formula, space group, system, functional, remark, work function [eV]
SrPtAs, I41md, "(100) surface, 12.8 Å film", HSE06 hybrid DFT, -, 3.26
Rh5Pt2, I4/mmm, "(100) surface, 6.7 Å film", BEEF-vdW, -, 4.97
IrNi3, No. 123, "(1 1 0)-oriented surface, thickness t = 9.2 Å", GGA-PBEsol, -, 5.27
HfZrCuSi4, Cmcm, "(001) surface, 3.7 Å film", HSE06 hybrid DFT, -, 4.37
AuZn5, P-62m, "(10-10) surface, 16.5 Å film", HSE06 hybrid DFT, -, 3.70
Ba5Sr4Mg, No. 123, "(1 0 1)-oriented surface, thickness t = 8.6 Å", r²SCAN+SOC, -, 2.42
Sr2MgAg, No. 123, "(1 1 0)-oriented surface, thickness t = 5.5 Å", r2SCAN meta-GGA, -, 2.42
PdAuCuSn2, P3m1, "(11-20) surface, 4.4 Å film", GGA-PBEsol, doubtful, 4.17
TaRu3, P63/mmc, "(0001) surface, 4.3 Å film", r²SCAN+D3(BJ)-ATM, -, 4.59
MnP-type PdSi, Pnma, "(110) surface, 8.7 Å film", r²SCAN+SOC, -, 4.63
W6Ni7, R-3m, "(10-11) surface, 8.0 Å film", HSE06 hybrid DFT, -, 4.56
Ti5NbRu6, Immm, "(001) surface, 13.0 Å film", r2SCAN meta-GGA, -, 4.52
RuNi3Al4, No. 123, "(1 1 0)-oriented surface, thickness t = 10.4 Å", HISS, -, 4.94
PtPd2Cu, No. 63, "(0 0 1)-oriented surface, thickness t = 9.6 Å", r2SCAN meta-GGA, -, 5.23
NiGe4, No. 125, "(1 0 1)-oriented surface, thickness t = 7.6 Å", N12, -, 4.04
Pt6Cu5As, No. 71, "(0 0 1)-oriented surface, thickness t = 17.6 Å", r2SCAN meta-GGA, -, 5.12
Ti2Ge, No. 129, "(1 0 0)-oriented surface, thickness t = 11.0 Å", r²SCAN+SOC, -, 3.86
PtV2Te6, -, sheet, TM, -, 4.89
Sc4PtNi3, No. 166, "(11-20)-oriented surface, thickness t = 11.2 Å", GGA-PBEsol, -, 3.61
La2AsSe, No. 123, "(1 1 0)-oriented surface, thickness t = 6.1 Å", HISS, -, 2.63
CeCoC2, No. 9, "(0 1 0)-oriented surface, thickness t = 10.4 Å", r²SCAN+rVV10, -, 3.07
rhodium dioxide, No. 205, "(1 1 0)-oriented surface, thickness t = 6.8 Å", GGA-PBEsol, -, 5.57
Ag7In6, No. 166, "(10-11)-oriented surface, thickness t = 14.4 Å", r²SCAN+D4, -, 4.21
Sc5As4Se, No. 71, "(0 1 0)-oriented surface, thickness t = 10.8 Å", rev-vdW-DF2, -, 4.07